- triclinic C15H15O2RuS [P-1]: r2SCAN+rVV10 energy separation between the two highest valence bands 0.75 eV